First-principles data

At the PET-OMAD-S (machine-learned potential) level, hexagonal NbTiAlC [P6̄m2, no. 187] shows an isotropic aggregate VS of 4.460 km s⁻¹ and a Debye temperature from elastic constants of 610.0 K. In experiments on ZrN (Fm-3m), the Debye temperature is 515 K (calorimetric). At the PBEsol level, rock-salt ZrN shows an isotropic aggregate VS of 4.644 km s⁻¹ and a Debye temperature from elastic constants of 674.4 K. At the Stillinger-Weber (force field) level, orthorhombic Cd₄S₂TeSe [Amm2, no. 38] shows an isotropic aggregate VS of 2.406 km s⁻¹ and a Debye temperature from elastic constants of 263.2 K. At the r2SCAN level, orthorhombic YHf₂Zr [Pmm2, no. 25] shows an isotropic aggregate VS of 2.371 km s⁻¹ and a Debye temperature from elastic constants of 269.4 K.